First-principles data

SnS₂ (space group P3̄m1, #164), 1T polytype, in shear on (0001) along [2-1-10], other stresses relaxed by r2SCAN+rVV10 (remark: the indices depend on the axes' setting, which may be turned 180° about c from the usual one) => separation of the tin–sulfur neighbours most extended by the load when sheared to 0% strain 2.572 Å, separation of the tin–sulfur neighbours most extended by the load when sheared to 1.4% strain 2.574 Å, separation of the tin–sulfur neighbours most extended by the load when sheared to 3.5% strain 2.577 Å, separation of the tin–sulfur neighbours most extended by the load when sheared to 5.2% strain 2.578 Å, separation of the tin–sulfur neighbours most extended by the load when sheared to 6.1% strain 2.579 Å, separation of the tin–sulfur neighbours most extended by the load when sheared to 7% strain 2.579 Å